Relaxed structures from a DFT study of SiHCl2 adsorbed on Si-terminated tetragonal MoSi2(112) precovered with 5.6 I per nm²

They can include metastable forms and reference structures, such as a clean host or a free molecule. Learned potentials proposed many of the starting structures, and made any amorphous part.

A slab (Cl2HI7Mo24Si61), relaxed in rev-vdW-DF2 with the first 48 atoms held:
95
Lattice="12.8556 0 0 -3.222 9.6417 0 0 0 25" pbc="T T F"
Si 3.178 3.18 6
Si 9.606 3.18 6
Si -0.039 6.394 6
Si 6.389 6.394 6
Si 3.172 9.608 6
Si 9.6 9.608 6
Si 5.609 2.397 6.673
Si 12.036 2.397 6.673
Si 2.392 5.611 6.673
Si 8.82 5.611 6.673
Si -0.825 8.825 6.673
Si 5.603 8.825 6.673
Mo 1.581 1.583 7.321
Mo 8.009 1.583 7.321
Mo 4.793 4.797 7.321
Mo 11.22 4.797 7.321
Mo 1.576 8.011 7.321
Mo 8.004 8.011 7.321
Si 3.982 0.769 7.968
Si 10.41 0.769 7.968
Si 0.765 3.983 7.968
Si 7.193 3.983 7.968
Si 3.977 7.197 7.968
Si 10.404 7.197 7.968
Si 3.196 3.199 8.641
Si 9.624 3.199 8.641
Si -0.02 6.413 8.641
Si 6.407 6.413 8.641
Si 3.191 9.627 8.641
Si 9.619 9.627 8.641
Mo 5.597 2.385 9.289
Mo 12.024 2.385 9.289
Mo 2.38 5.599 9.289
Mo 8.808 5.599 9.289
Mo -0.836 8.813 9.289
Mo 5.591 8.813 9.289
Si 1.57 1.571 9.937
Si 7.997 1.571 9.937
Si 4.781 4.785 9.937
Si 11.209 4.785 9.937
Si 1.564 7.999 9.937
Si 7.992 7.999 9.937
Si 4 0.787 10.609
Si 10.428 0.787 10.609
Si 0.784 4.001 10.609
Si 7.212 4.001 10.609
Si 3.995 7.215 10.609
Si 10.423 7.215 10.609
Mo 3.208 3.197 11.247
Mo 9.607 3.202 11.249
Mo -0.039 6.403 11.253
Mo 6.412 6.39 11.277
Mo 3.201 9.63 11.25
Mo 9.618 9.607 11.265
Si 5.606 2.398 11.874
Si 12.018 2.39 11.903
Si 2.408 5.605 11.856
Si 8.753 5.661 11.867
Si -0.831 8.823 11.873
Si 5.623 8.829 11.874
Si 8.041 1.616 12.607
Si -1.487 4.744 12.584
Si 1.594 1.576 12.746
Si 4.798 4.774 12.715
Si 1.58 7.987 12.738
Si 8.038 8.025 12.779
Mo 4.021 0.776 13.106
Mo 0.837 4 13.129
Mo 3.987 7.22 13.093
Mo 10.435 0.797 13.164
Mo -2.371 7.265 13.239
Mo 7.216 3.93 13.281
Si 3.214 3.115 13.849
Si 0.047 6.312 13.843
Si 6.291 6.619 13.831
Si 3.205 9.55 13.812
Si 9.641 9.6 13.847
Si 9.502 4.928 13.996
Si 5.715 2.171 14.49
Si -0.559 2.261 14.488
Si 9.382 2.654 14.501
Si 2.635 5.503 14.455
Si -0.397 8.673 14.468
Si 5.56 8.939 14.52
I 6.586 5.108 15.836
I 9.966 6.522 15.972
Si -0.078 2.139 16.803
Cl 2.005 2.111 16.796
I 2.678 5.606 16.95
I -0.026 8.412 16.939
I 5.569 1.897 16.992
I 9.363 2.743 17.042
I 5.478 8.586 16.998
Cl 12.235 0.325 17.652
H -0.445 3.258 17.707

A slab (Cl2HI7Mo24Si61), relaxed in rev-vdW-DF2 with the first 48 atoms held:
95
Lattice="12.8556 0 0 -3.222 9.6417 0 0 0 25" pbc="T T F"
Si 3.178 3.18 6
Si 9.606 3.18 6
Si -0.039 6.394 6
Si 6.389 6.394 6
Si 3.172 9.608 6
Si 9.6 9.608 6
Si 5.609 2.397 6.673
Si 12.036 2.397 6.673
Si 2.392 5.611 6.673
Si 8.82 5.611 6.673
Si -0.825 8.825 6.673
Si 5.603 8.825 6.673
Mo 1.581 1.583 7.321
Mo 8.009 1.583 7.321
Mo 4.793 4.797 7.321
Mo 11.22 4.797 7.321
Mo 1.576 8.011 7.321
Mo 8.004 8.011 7.321
Si 3.982 0.769 7.968
Si 10.41 0.769 7.968
Si 0.765 3.983 7.968
Si 7.193 3.983 7.968
Si 3.977 7.197 7.968
Si 10.404 7.197 7.968
Si 3.196 3.199 8.641
Si 9.624 3.199 8.641
Si -0.02 6.413 8.641
Si 6.407 6.413 8.641
Si 3.191 9.627 8.641
Si 9.619 9.627 8.641
Mo 5.597 2.385 9.289
Mo 12.024 2.385 9.289
Mo 2.38 5.599 9.289
Mo 8.808 5.599 9.289
Mo -0.836 8.813 9.289
Mo 5.591 8.813 9.289
Si 1.57 1.571 9.937
Si 7.997 1.571 9.937
Si 4.781 4.785 9.937
Si 11.209 4.785 9.937
Si 1.564 7.999 9.937
Si 7.992 7.999 9.937
Si 4 0.787 10.609
Si 10.428 0.787 10.609
Si 0.784 4.001 10.609
Si 7.212 4.001 10.609
Si 3.995 7.215 10.609
Si 10.423 7.215 10.609
Mo 3.186 3.19 11.236
Mo 3.179 9.62 11.23
Mo 9.62 9.639 11.245
Mo 9.611 3.199 11.263
Mo -0.006 6.399 11.302
Mo 6.411 6.382 11.264
Si -0.802 2.403 11.868
Si 5.528 2.416 11.874
Si 2.353 5.622 11.897
Si 8.82 5.603 11.868
Si -0.829 8.84 11.87
Si 5.576 8.831 11.897
Si 8.098 1.539 12.618
Si 1.606 1.625 12.635
Si 4.931 4.751 12.591
Si 7.978 8.003 12.748
Si 1.652 8.065 12.659
Si 11.248 4.787 12.764
Mo 10.452 0.786 13.123
Mo 4.053 7.208 13.14
Mo 10.393 7.234 13.09
Mo 3.973 0.794 13.164
Mo 0.808 3.948 13.233
Mo 7.289 4.027 13.255
Si 9.681 3.122 13.84
Si -0.165 6.757 13.814
Si 9.579 9.574 13.81
Si 6.421 6.371 13.857
Si 6.161 1.706 14.069
Si 3.087 5.132 14.15
Si 3.005 2.79 14.406
Si -0.724 2.289 14.475
Si 9.166 5.521 14.464
Si 5.854 8.707 14.498
Si 2.987 9.046 14.497
Si -0.999 9.061 14.53
I 0.635 5.349 15.78
I 6.694 3.236 16.001
Si 6.361 8.345 16.788
H 7.847 8.259 16.886
I 2.481 8.819 16.928
I 11.866 2.133 16.956
I 2.988 2.877 16.99
I 9.389 5.446 16.966
I -1.355 8.768 16.995
Cl 5.589 6.504 17.379
Cl 9.003 0.111 18.192

A slab (Cl2HI7Mo24Si61), relaxed in rev-vdW-DF2 with the first 48 atoms held:
95
Lattice="12.8556 0 0 -3.222 9.6417 0 0 0 25" pbc="T T F"
Si 3.178 3.18 6
Si 9.606 3.18 6
Si -0.039 6.394 6
Si 6.389 6.394 6
Si 3.172 9.608 6
Si 9.6 9.608 6
Si 5.609 2.397 6.673
Si 12.036 2.397 6.673
Si 2.392 5.611 6.673
Si 8.82 5.611 6.673
Si -0.825 8.825 6.673
Si 5.603 8.825 6.673
Mo 1.581 1.583 7.321
Mo 8.009 1.583 7.321
Mo 4.793 4.797 7.321
Mo 11.22 4.797 7.321
Mo 1.576 8.011 7.321
Mo 8.004 8.011 7.321
Si 3.982 0.769 7.968
Si 10.41 0.769 7.968
Si 0.765 3.983 7.968
Si 7.193 3.983 7.968
Si 3.977 7.197 7.968
Si 10.404 7.197 7.968
Si 3.196 3.199 8.641
Si 9.624 3.199 8.641
Si -0.02 6.413 8.641
Si 6.407 6.413 8.641
Si 3.191 9.627 8.641
Si 9.619 9.627 8.641
Mo 5.597 2.385 9.289
Mo 12.024 2.385 9.289
Mo 2.38 5.599 9.289
Mo 8.808 5.599 9.289
Mo -0.836 8.813 9.289
Mo 5.591 8.813 9.289
Si 1.57 1.571 9.937
Si 7.997 1.571 9.937
Si 4.781 4.785 9.937
Si 11.209 4.785 9.937
Si 1.564 7.999 9.937
Si 7.992 7.999 9.937
Si 4 0.787 10.609
Si 10.428 0.787 10.609
Si 0.784 4.001 10.609
Si 7.212 4.001 10.609
Si 3.995 7.215 10.609
Si 10.423 7.215 10.609
Mo 6.413 6.389 11.242
Mo 3.192 9.622 11.228
Mo 12.823 0 11.287
Mo 3.175 3.194 11.265
Mo 9.609 3.17 11.267
Mo -0.002 6.392 11.276
Si 5.567 2.433 11.845
Si 12.002 2.45 11.828
Si 2.401 5.611 11.881
Si 8.837 5.592 11.863
Si -0.815 8.816 11.892
Si 5.567 8.825 11.888
Si 8.112 1.512 12.605
Si 1.632 8.025 12.619
Si 1.672 1.547 12.656
Si 4.789 4.773 12.707
Si 8.008 7.989 12.661
Si -1.595 4.785 12.811
Mo 4.025 0.762 13.142
Mo 4.036 7.21 13.135
Mo 10.444 7.204 13.104
Mo 7.243 4.034 13.217
Mo 10.459 0.759 13.271
Mo 0.836 4.062 13.26
Si 9.607 3.237 13.849
Si 6.456 6.311 13.778
Si 3.253 3.06 13.896
Si 0.005 6.421 13.858
Si 6.198 1.757 14.043
Si 9.601 9.329 13.963
Si -0.286 1.958 14.123
Si 2.935 9.104 14.425
Si 2.875 5.406 14.476
Si 9.16 5.558 14.479
Si 5.954 8.474 14.476
Si -0.589 8.69 14.516
I 9.688 1.684 15.942
I 6.346 3.49 15.935
I 0.237 3.434 16.091
Si -1.042 9.069 16.837
I 6.202 7.936 16.941
I 2.443 9.197 16.918
I 3.058 5.37 17.002
I 9.392 5.492 16.967
Cl 9.726 9.302 17.045
H 2.713 0.72 17.341
Cl -0.554 7.561 18.174

A slab (Cl2HI7Mo24Si61), relaxed in rev-vdW-DF2 with the first 48 atoms held:
95
Lattice="12.8556 0 0 -3.222 9.6417 0 0 0 25" pbc="T T F"
Si 3.178 3.18 6
Si 9.606 3.18 6
Si -0.039 6.394 6
Si 6.389 6.394 6
Si 3.172 9.608 6
Si 9.6 9.608 6
Si 5.609 2.397 6.673
Si 12.036 2.397 6.673
Si 2.392 5.611 6.673
Si 8.82 5.611 6.673
Si -0.825 8.825 6.673
Si 5.603 8.825 6.673
Mo 1.581 1.583 7.321
Mo 8.009 1.583 7.321
Mo 4.793 4.797 7.321
Mo 11.22 4.797 7.321
Mo 1.576 8.011 7.321
Mo 8.004 8.011 7.321
Si 3.982 0.769 7.968
Si 10.41 0.769 7.968
Si 0.765 3.983 7.968
Si 7.193 3.983 7.968
Si 3.977 7.197 7.968
Si 10.404 7.197 7.968
Si 3.196 3.199 8.641
Si 9.624 3.199 8.641
Si -0.02 6.413 8.641
Si 6.407 6.413 8.641
Si 3.191 9.627 8.641
Si 9.619 9.627 8.641
Mo 5.597 2.385 9.289
Mo 12.024 2.385 9.289
Mo 2.38 5.599 9.289
Mo 8.808 5.599 9.289
Mo -0.836 8.813 9.289
Mo 5.591 8.813 9.289
Si 1.57 1.571 9.937
Si 7.997 1.571 9.937
Si 4.781 4.785 9.937
Si 11.209 4.785 9.937
Si 1.564 7.999 9.937
Si 7.992 7.999 9.937
Si 4 0.787 10.609
Si 10.428 0.787 10.609
Si 0.784 4.001 10.609
Si 7.212 4.001 10.609
Si 3.995 7.215 10.609
Si 10.423 7.215 10.609
Mo 3.176 9.631 11.249
Mo 9.629 9.624 11.246
Mo 3.2 3.176 11.273
Mo 9.605 3.189 11.254
Mo -0.01 6.416 11.255
Mo 6.407 6.395 11.268
Si 5.542 2.449 11.867
Si 12.051 2.393 11.856
Si 2.414 5.613 11.871
Si 8.813 5.607 11.874
Si -0.83 8.825 11.875
Si 5.588 8.819 11.902
Si 8.156 1.533 12.583
Si 1.607 8.042 12.597
Si 1.583 1.557 12.715
Si 11.226 4.77 12.742
Si 8.017 8.005 12.742
Si 4.825 4.815 12.784
Mo 10.481 0.786 13.131
Mo 0.779 4.004 13.093
Mo 10.441 7.201 13.106
Mo 7.27 4.053 13.241
Mo 3.998 7.228 13.161
Mo 4.005 0.713 13.275
Si 9.692 3.096 13.848
Si 3.087 3.394 13.823
Si -0.002 6.334 13.822
Si 6.433 6.403 13.849
Si 9.633 9.533 13.847
Si 6.292 1.715 14.001
Si -0.551 2.27 14.448
Si 9.252 5.453 14.473
Si 2.374 5.705 14.512
Si -0.722 8.592 14.489
Si 5.812 8.728 14.491
Si 2.921 9.076 14.491
I 3.383 1.878 15.821
I 6.709 3.348 15.973
Cl 8.258 8.418 16.849
Si 6.196 8.725 16.835
I -0.361 2.377 16.928
I 9.664 5.124 16.938
I 2.501 5.353 17.001
I -0.972 8.336 16.986
I 2.779 9.111 17.014
H 5.628 7.63 17.669
Cl 9.174 0.902 17.794

A slab (I7Mo24Si60), relaxed in rev-vdW-DF2 with the first 48 atoms held:
91
Lattice="12.8556 0 0 -3.222 9.6417 0 0 0 25" pbc="T T F"
Si 3.178 3.18 6
Si 9.606 3.18 6
Si -0.039 6.394 6
Si 6.389 6.394 6
Si 3.172 9.608 6
Si 9.6 9.608 6
Si 5.609 2.397 6.673
Si 12.036 2.397 6.673
Si 2.392 5.611 6.673
Si 8.82 5.611 6.673
Si -0.825 8.825 6.673
Si 5.603 8.825 6.673
Mo 1.581 1.583 7.321
Mo 8.009 1.583 7.321
Mo 4.793 4.797 7.321
Mo 11.22 4.797 7.321
Mo 1.576 8.011 7.321
Mo 8.004 8.011 7.321
Si 3.982 0.769 7.968
Si 10.41 0.769 7.968
Si 0.765 3.983 7.968
Si 7.193 3.983 7.968
Si 3.977 7.197 7.968
Si 10.404 7.197 7.968
Si 3.196 3.199 8.641
Si 9.624 3.199 8.641
Si -0.02 6.413 8.641
Si 6.407 6.413 8.641
Si 3.191 9.627 8.641
Si 9.619 9.627 8.641
Mo 5.597 2.385 9.289
Mo 12.024 2.385 9.289
Mo 2.38 5.599 9.289
Mo 8.808 5.599 9.289
Mo -0.836 8.813 9.289
Mo 5.591 8.813 9.289
Si 1.57 1.571 9.937
Si 7.997 1.571 9.937
Si 4.781 4.785 9.937
Si 11.209 4.785 9.937
Si 1.564 7.999 9.937
Si 7.992 7.999 9.937
Si 4 0.787 10.609
Si 10.428 0.787 10.609
Si 0.784 4.001 10.609
Si 7.212 4.001 10.609
Si 3.995 7.215 10.609
Si 10.423 7.215 10.609
Mo 9.606 3.203 11.248
Mo 3.201 9.628 11.246
Mo 3.195 3.197 11.254
Mo -0.035 6.403 11.269
Mo 6.408 6.386 11.27
Mo 9.618 9.606 11.259
Si 5.612 2.403 11.87
Si 12.015 2.396 11.857
Si 2.411 5.604 11.856
Si 8.75 5.659 11.858
Si -0.828 8.829 11.861
Si 5.623 8.821 11.865
Si 8.038 1.606 12.613
Si -1.494 4.76 12.592
Si 1.608 1.57 12.749
Si 4.8 4.773 12.726
Si 1.589 8.003 12.735
Si 8.026 8.017 12.787
Mo 4.025 0.782 13.104
Mo 3.994 7.215 13.103
Mo 10.441 0.804 13.158
Mo 0.832 4.012 13.174
Mo -2.379 7.268 13.227
Mo 7.224 3.93 13.295
Si 3.243 3.143 13.85
Si 6.314 6.579 13.844
Si 3.215 9.538 13.813
Si -3.199 9.607 13.839
Si 0.049 6.374 13.856
Si 9.487 4.961 14.005
Si -0.652 2.337 14.313
Si -0.525 8.771 14.44
Si 5.765 2.139 14.488
Si 9.406 2.682 14.483
Si 2.595 5.548 14.473
Si 5.612 8.896 14.502
I 6.542 5.056 15.872
I 9.904 6.581 15.974
I -0.626 9.105 16.931
I 5.733 1.804 16.992
I 9.8 2.739 17.009
I 2.413 5.514 16.974
I 5.594 8.591 16.991
